DFT results

## PbSn4Te5 (space group I4/mmm)
PW91 results
remark: doubtful: it includes the strain energy of another functional's geometry
formation enthalpy: -0.30 eV/atom

## Li3CoF6 (space group R-3)
revPBE results
remark: doubtful: it includes the strain energy of another functional's geometry
formation enthalpy: -2.47 eV/atom